First-principles data

At the LDA level, orthorhombic Cs2Sn2Cl5I (Amm2) shows a heat of formation of -1.55 eV atom⁻¹.
At the PET-OMat-S (machine-learned potential) level, orthorhombic Ag2TiSeTe2 (Cmc2_1) shows a heat of formation of -0.39 eV atom⁻¹.
According to rSCAN, orthorhombic Ni2AuSn (Cmcm) (remark: doubtful: it includes the strain energy of another functional's geometry) has a heat of formation of -0.08 eV atom⁻¹.
At the r2SCAN+D3(BJ) level, trigonal Ba2SH2 (P-3m1) shows a heat of formation of -1.38 eV atom⁻¹.
At the HSE06 level, rhombohedral In3Al2N2Sb3 (R3m) (remark: doubtful: it includes the strain energy of another functional's geometry) shows a heat of formation of 0.10 eV atom⁻¹.
According to SCAN+rVV10, VAu2 (I4/mmm) (remark: not the ground state) has a heat of formation of -0.26 eV atom⁻¹.
According to HSE06, rhombohedral Ga2Al2P3Sb (R3m) has a heat of formation of -0.46 eV atom⁻¹.
At the PBEsol level, rhombohedral Cs2RbGaF6 (R-3) shows a heat of formation of -2.83 eV atom⁻¹.